Calculated properties

[RPBE] AlCoMoTi in F-43m: DOS within ~0.2 eV of E_F = 1.042 states/eV per atom, average Fermi velocity = 2.472 10⁵ m/s, spin polarization near the Fermi level = -10.18 %, largest local magnetic moment (spin contribution) = 1.455 μB
[HSEsol] Sn5CdS6 in Pm, (010) in-plane biaxial strain of -1.5%: calculated minimum direct energy gap = 1.174 eV
[r²SCAN+D3(BJ)] Sn2ZnMgO6 in R3, (0001) in-plane biaxial strain of -0.75%: reciprocal of the direction-averaged inverse hole effective mass = 2.057 m_e
[PET-OMAD-S (machine-learned potential)] GaZnPtBa in R3m (remark: without LO-TO splitting): highest Γ-point phonon frequency = 200 cm⁻¹
[PBE] Co9V2Ti in R3m: unit-cell parameter a = 5.010 Å, lattice parameter c = 18.25 Å
[SevenNet-l3i5 (machine-learned potential)] AlGa2InO6 in R3: V/N = 10.4 Å^3/atom
[PBE] Al2GaInN4 in P3m1, uniaxial strain ∥ [0001]: +1%: V/N = 12.3 Å^3/atom
[r2SCAN] Li3TaO4 in Pmn21, -0.5% uniaxial strain along [001]: conduction-band effective mass = 0.69 m_e